Computed values

At the r²SCAN level, CuMgInTe3 (I-42d) shows a modulus of rigidity of 18 GPa and a Young's modulus of 48 GPa. At the HSE06 level, beta-copper divanadate (temperature: 300) shows a four-phonon scattering rate normalized to the total rate for heat-carrying phonons at 300 K (BTE at the HSE06 level) of 32.8 % and a Λ50 at 300 K (phonon BTE, HSE06) of 3.2 nm. According to r2SCAN, for the best-conducting or the mean polarisation, Sc4GeTe3 (Cmmm, No. 65) (remark: above a zero of ε1 at 1.04 eV that is too damped to count) has an energy of the lowest-lying plasmon mode for the most conducting or the mean polarization of 16.80 eV. At the GGA-PBEsol level, CaSc3AsSe3 (Pm-3m) shows a formation energy of -1.69 eV atom⁻¹. According to G0W0 with the Bethe-Salpeter equation (from r2SCAN), Tl2Ti4O9 (C2/m) has a calculated optical gap E_opt from G_0W_0 plus the Bethe-Salpeter equation of 4.07 eV, a lowest direct exciton energy (G0W0+BSE) of 4.10 eV and a calculated electron–hole binding energy counted in the optical gap E_opt of 0.65 eV. According to Boltzmann equation in r2SCAN, ZrSn2O6 (P-31m) has an off-diagonal fraction κOD/κL at 300 K (BTE, r2SCAN) of 1.83 %, a highest-to-lowest directional ratio of lattice thermal conductivity κl at 300 K obtained by solving the BTE with r2SCAN force constants of 1.13, a smallest eigenvalue of the κL tensor at 300 K (r2SCAN-BTE) of 15.59 W/mK, a ⟨Γ/ω⟩ (phonon BTE, r2SCAN, 300 K) of 1.13 % and an average κL (r2SCAN, 300 K) of 17.0 W/mK. According to r2SCAN+rVV10, K2GeP2 (Ibam, No. 72) has a ρ_calc of 2.54 g/cm^3, a decomposition energy (negative if stable) of -27 meV atom⁻¹ and an energy of cohesion of 3.09 eV atom⁻¹. At the r2SCAN+rVV10 level, the gallium zirconium selenide GaZr4Se8 (R-3m, No. 166) shows a ρ_calc of 5.31 g/cm^3, a decomposition energy (negative if stable) of 42 meV atom⁻¹, an energy of cohesion of 5.15 eV atom⁻¹ and a density of states at the Fermi level of 0.33 per eV per atom.